Calculated properties

- tetragonal Ta3B2 (P4/mbm), face: (0 0 1), rich: B: r2SCAN (001) surface energy γ for the lowest-energy termination at the boron-rich limit 3.30 J/m2